Simulation summary

1. Cl at the Σ13 symmetric tilt grain boundary of fcc Cu with boundary plane (510) and tilt axis [001], substitutional at a Cu site 1.6 Å from the GB plane, one solute per 0.98 nm²: r2SCAN meta-GGA (remark: this method missed its lab check) solute segregation energy, referenced to a substitutional site in bulk Cu (negative values favour segregation) -1.07 eV